r²SCAN+rVV10 predicts that the reaction Ga(C2H5)3(g) → Ga(C2H5)2* + C2H5* (dissociative adsorption) at the two atoms of one dimer (bare As and bare As) on clean InAs(001) with the β2(2×4) reconstruction (dimer in the top layer, surface cell of 2.96 nm²) has a d(Ga–As) at the TS (bond formed) of 4.20 Å, a d(C–As) at the TS (bond formed) of 2.35 Å, a TS bond length of the Ga–C bond that is cleaved of 2.46 Å and a lower limit of the transition-state imaginary frequency of 164 cm-1.